{"compound": "amorphous SiO2 with 4.1 OH per nm²", "system": "reaction O-H* + LaCp3 → O-La(C5H5)2* + CpH (LaCp3 = tris(cyclopentadienyl)lanthanum), 1.45 nm² cell", "method": "r²SCAN+rVV10", "remark": "one patch of a glass that a learned potential made; the slab has a lower form", "Bader charge of the reacting H atom at the transition state [e]": 0.44, "Bader charge of the reacting La atom at the transition state [e]": 1.96}